Within B2GP-PLYP-D3(BJ)//ωB97X-D3(BJ), the gas-phase ion-pair formation e⁻ + NbEtCl4 → NbCl4⁻ + C2H5⁺ + e⁻ (remark: not checked against measurements) is found to have a thermochemical threshold energy at 0 K of 7.26 eV.

the dissociative attachment process e + CFClBrI → F + CClBrI⁻ in the gas phase was studied in B2GP-PLYP-D3(BJ)//ωB97X-D3(BJ) (remark: not checked against measurements), where its thermochemical threshold energy at 0 K equals 2.07 eV.

Within PBE0-D3(BJ)//ωB97X-D3(BJ), the gas-phase EI fragmentation C₂F₃Br + e⁻ → [CFBrCF]⁺ (rearrangement ion) + F + 2e⁻ (parent molecule: bromotrifluoroethylene) (remark: a ground state's spin is unsure) is found to have a thermochemical threshold energy at 0 K of 14.77 eV.

Within r2SCAN-D4//ωB97X-D3(BJ), dissociative ionization of gaseous MnOCl₂ into MnOCl + Cl⁺ + 2 e⁻ by electron impact (remark: not checked against measurements) is found to have a thermochemical threshold energy at 0 K of 16.57 eV.

the gas-phase ion-pair formation e⁻ + Ti(CH2SiMe3)Cl3 → Ti(CH2SiMe3)Cl2⁺ (rearranged) + Cl⁻ + e⁻ was studied in PBE0-D3(BJ)//ωB97X-D3(BJ) (remark: not checked against measurements), where its thermochemical threshold energy at 0 K equals 7.34 eV.

the gas-phase dissociative ionization e⁻ + PCl2(NEtMe) → PCl2⁺ + NEtMe + 2 e⁻ was studied in ωB97M-V//ωB97X-D3(BJ) (remark: not checked against measurements), where its thermochemical threshold energy at 0 K equals 11.61 eV.

the dissociative attachment process e + TiCl₃(NH₂) → Cl + TiCl₂(NH₂)⁻ in the gas phase was studied in r2SCAN-D4//ωB97X-D3(BJ) (remark: not checked against measurements), where its thermochemical threshold energy at 0 K equals 3.19 eV.

Within PBE0-D3(BJ)//ωB97X-D3(BJ), the reaction BiOF(g) + e⁻ → BiO(g) + F⁻(g) (remark: not checked against measurements) is found to have a thermochemical threshold energy at 0 K of 0.61 eV.

the gas-phase dissociative electron attachment e⁻ + Me2C=CH2 → CH3CCH2 + CH3⁻ (parent molecule: isobutene) was studied in B2GP-PLYP-D3(BJ)//ωB97X-D3(BJ) (remark: not checked against measurements), where its thermochemical threshold energy at 0 K equals 4.19 eV.

dissociative ionization of gaseous RuCl₂ into RuCl + Cl⁺ + 2 e⁻ by electron impact was studied in PBE0-D3(BJ)//ωB97X-D3(BJ) (remark: not checked against measurements), where its thermochemical threshold energy at 0 K equals 16.97 eV.

the gas-phase dissociative electron attachment e⁻ + NiFCl → NiF + Cl⁻ was studied in CCSD(T)//ωB97X-D3(BJ) (remark: not checked against measurements), where its thermochemical threshold energy at 0 K equals 0.67 eV.

Within ωB97M-V//ωB97X-D3(BJ), the gas-phase ion-pair formation e⁻ + Ti(vinyl)(OMe)3 → Ti(OMe)3⁺ + C2H3⁻ + e⁻ (remark: not checked against measurements) is found to have a thermochemical threshold energy at 0 K of 8.73 eV.